Within r²SCAN, ordered ZnS0.5Te0.5 in No. 156 is found to have a V/N of 23.7 Å³/atom. Within r²SCAN+D3(BJ), Sn5ZnO6 in No. 25 (+1% uniaxial strain parallel to [010]) is found to have a V/N of 17.1 Å³/atom. Li4NH in No. 88 (+2% (100) biaxial strain) was studied in PBEsol, where its electron effective mass m* equals 0.47 m_0. ordered In0.75Ga0.25AlO3 in No. 146 was studied in PBE, where its electron effective mass m* equals 0.30 m_0. Within PBE, MoRe2O9 in No. 123 (+2% (100) biaxial strain) is found to have an E_strain of 19.64 meV per atom and an average in-plane normal stress (+ tensile, − compressive) of 11.01 GPa. Within rev-vdW-DF2, PbReSe4 in No. 156 (under an applied pressure of 0.5 GPa) is found to have an average DOS within approximately ±0.2 eV of the Fermi level of 0.770 states/eV per atom, a spin polarisation of the electronic states near the Fermi level of 15.48 % and a largest atomic spin magnetic moment of 0.736 μ_B. cubic ZrOS (+1.5% (001) biaxial strain) was studied in HSE06@PBE, where its computed direct gap Eg,dir equals 4.411 eV. Within rVV10, a 2D slab of TiSeTe (remark: doubtful) is found to have a WF of 5.05 eV.